First-principles data

crystal & functional & remark & adatom adsorption energy, E$_{ads}$ = E(slab+atom) − E(slab) − E(atom) [eV] \\
\hline
single molybdenum adatom on two pseudomorphic layers of Pd on Mo(110) & r2SCAN+rVV10 & this method missed its lab check on metal adatoms; a lower site may have been missed; the adatom is metastable, as it's lower once it enters or rearranges the surface; the adatom is partly embedded, or the surface buckles under it; the added element's arrangement is assumed & -4.036 \\
a single Ru adatom on Ru(0001) with a quarter monolayer of N & r2SCAN+rVV10 & this method missed its lab check on metal adatoms; functionals disagree on its spin; the slab's magnetism may be an artefact; the added element's arrangement is assumed & -4.662 \\
isolated Co_ad on Cu(111) (biaxial tension, ε = 1.5%) & RPBE & the same calculation in r2SCAN+rVV10 missed its lab check on metal adatoms & -2.384 \\
isolated Au adatom on TiN(111) with O adsorbed at full coverage on the would-be N sites of the next layer & rev-vdW-DF2 & the same calculation in r2SCAN+rVV10 missed its lab check on metal adatoms; the adatom is metastable, as it's lower once it enters or rearranges the surface; an idealized termination & -0.565 \\
isolated Cu adatom on 2 ML of pseudomorphic Nb on W(110) & r2SCAN+rVV10 & this method missed its lab check on metal adatoms; the added element's arrangement is assumed & -3.762 \\
isolated Co adatom on Co(0001) with 0.25 ML of Sn substituted into the surface layer & RPBE & the same calculation in r2SCAN+rVV10 missed its lab check on metal adatoms; the added element's arrangement is assumed & -3.155 \\